GGA-PBEsol predicts that YRh2NiB (P4/mmm) (+1% uniaxial strain along [100]) has a volume of 14 Å³ per atom.

r2SCAN+rVV10+SOC predicts that Ti2SnSe6 (P-3m1) has a density of states within about 0.2 eV of the Fermi level of 0.151 states/eV per atom.